Computed values

Q: What does MACE-MPA-0 (machine-learned potential) give for GaAlAg$_{3}$Sr (P6$_{3}$/mmc)?
A: The arithmetic mean of the Voigt and Reuss shear moduli is 23.89 GPa, the VRH Young's modulus is 62.34 GPa, the maximum phonon frequency at Γ (simulation cell) is 236.2 1/cm, the SrAg$_{3}$Ga$_{2}$–SrAg$_{3}$Al$_{2}$ mixing energy (P6/mmm endmembers as reference) is 0.780 meV/atom, the ν$_{VRH}$ is 0.305 and the polycrystalline longitudinal elastic wave velocity v$_{l}$ is 3.613 km s⁻¹.